Computed values

We ran r2SCAN molecular dynamics on one impact of a neutral 25 eV He atom on clean W(100) (incident along the normal, on a line that passes 1.65 Å from W at the top and 1.80 Å from W at the top, slab at 0 K) (remark: one trajectory, not a mean) and found that its d_max(He) below the top atom of the target (negative above it) is 0.66 angstrom, its projectile–W d_min over the whole run is 1.05 angstrom and its maximum W recoil energy in the slab is 1.53 eV.